Simulation summary

Formula, Symmetry, Case, Method, Remark, Result, lab value
Mo2SSe3, "P3m1, #156", "[0001] axis strained by +3.6%, remaining dimensions unchanged", r²SCAN, -, hole mass (harmonic mean over directions) 1.383 m_e, -
GaAl2P2As, "Imm2, #44", "+4.5% shear, axes [001] and [100]", PBEsol, -, mean distance to the nearest neighbour 2.368 Å; shortest distance from P to its first shell of neighbours 2.357 Å; longest distance from P to its first shell of neighbours 2.398 Å, -
Ti4NiP, "P4/mcc, #124", biaxially strained by +0.75% in the (100) plane, PBEsol, -, lattice constant c 4.922 Å; density 5.401 g/cm³; mean distance to the nearest neighbour 2.516 Å; shortest distance from Ni to its first shell of neighbours 2.461 Å; longest distance from Ni to its first shell of neighbours 2.560 Å, -
In2PSb, "P-4m2, #115", -, PBE+D3, without LO-TO splitting, highest zone-center phonon frequency 287 cm⁻¹, -
CdSbSe3, C2/m, -, r²SCAN+rVV10, -, computed band gap 0.82 eV, -
hafnium silicate, "Pc, #7", -, PBE, -, formation energy -3.02 eV per atom, "HfSiO4 (hafnon (zircon structure), I41/amd): formation enthalpy = -2050.6 kJ/mol, or -3.5422 eV/atom (298 K, drop solution calorimetry)"
CdZnO2, "P-4m2, #115", -, PBE, -, lattice constant a 3.424 Å; lattice constant c 4.968 Å; density 5.981 g/cm³; mean distance to the nearest neighbour 2.069 Å, -
B2 CoTi, "Pm-3m, #221", -, MACE-MPA-0 (machine-learned potential), -, volume 13.3 Å³ per atom, -